Crystal, Space group, System, Method, Conduction-band effective mass [m0]
ScAlO3, No. 140, 16 GPa, PBEsol, 1.08